According to r2SCAN meta-GGA, CuInPbTe3Se [P1] (in the CuInSnTe3Se lattice) has a density of states within about 0.2 eV of the Fermi level of 0.176 states/eV per atom.
At the DFT (PBEsol) level, Mg4NiRh [Cmmm] (ε_biax = -3% in the (010) plane, all other strains zero) shows a density of states within about 0.2 eV of the Fermi level of 0.373 states/eV per atom.